Computed values

one Se atom on free-standing graphene with a single C vacancy whose 3 rim atoms are replaced by N
functional: transition-state theory on RPBE-D3(0) on r2SCAN+rVV10 geometries
remark: not checked against measurements; bonds of the sheet break open; the atom probably desorbs more easily than it passes; rough, by a factor of ten or more; no tunnelling
common logarithm of the rate per second of passage over the barrier through the sheet, from where it lands, at 25 °C: -46.8
common logarithm of the rate per second of passage over the barrier through the sheet, from where it lands, at 400 °C: -14.0